- Sb3GaSe4Te2 (Cm), sheet, 2 layers: LDA (remark: doubtful) electron affinity 4.97 eV
- RbMg₂AsSe (#119), neutral Rbᵢ defect, -1% biaxial epitaxial strain on (001) (ordered-phase indexing), 25-atom simulation cell, elemental phases as reference: PBE (remark: doubtful: it includes the strain energy of another functional's geometry) defect formation energy -0.16 eV
- Ga₄TeSe₃ (#156), Si_{Ga} defect (site 4 of 4), 25% Si substitution: PBE+D3(BJ) (remark: doubtful) total spin moment per cell 0.108 μ_B, largest local magnetic moment (spin contribution) 0.021 μ_B
- Ga2Al3As4Sb (Cm), Zn substituting for Ga (site 1 of 2), 1 in 6: MACE-MPA-0 (machine-learned potential) substitutional energy 0.29 eV
- InGaSb2, (11-20) film, about 9 Å thick: PBE electron affinity 3.80 eV
- Sc2TiSiO7 (Cm), (010) surface, 8.6 Å film: LDA surface energy 1.46 J/m²
- MgCdZnO₃ (#11), neutral Oᵢ defect, 24-atom supercell, referenced to the pure elements: r2SCAN defect formation energy 1.91 eV
- Li2ReCl6 (R-3), sheet, 1 layer: HSE06@PBE net spin moment 0.33 μB per atom
- RbKCl₂(110) surface (#123), d_slab = 12.5 Å: PBE (remark: doubtful: it includes the strain energy of another functional's geometry) surface energy 0.07 J/m²
- MgAg₃(100) surface (#139), d_slab = 4.1 Å: PBE (remark: doubtful) electronic density of states near the Fermi level (within about 0.2 eV) 0.366 states/eV per atom
- CuNi₃Sn₂, film with its surfaces parallel to the (001) planes, approximately 13 Å in thickness, {001}-oriented in the parent tetragonal frame, aluminum in place of the outermost tin: LDA WF 4.39 eV
- CaZrS₃(010) surface (#62), d_slab = 3.7 Å: PBEsol nearest-neighbor distance averaged over all atoms 2.446 angstrom, separation of the film's two opposite outermost atomic planes 3.194 angstrom, shortest nearest-neighbor distance 2.346 angstrom
- In₅GaTe₆, 2D slab: PBEsol formation energy from the elements -0.27 eV/atom
- PdNiSi₂ (#11): PBE a-axis lattice constant 5.419 angstrom, b-axis lattice constant 3.403 angstrom, length of lattice vector c 5.939 angstrom, crystallographic density D_x 6.711 g/cm3, nearest-neighbor distance averaged over all atoms 2.352 angstrom, angle between the a and c axes of the conventional cell 90.47 degrees
- Y2ScAlO6 (R-3), (11-20) surface, 8.2 Å film: LDA computed E_gap 3.58 eV
- Ga₁₃C₂ (#166), neutral Hᵢ defect, calculated in a cell of 30 atoms: PBEsol largest atomic shift in the host crystal 1.284 angstrom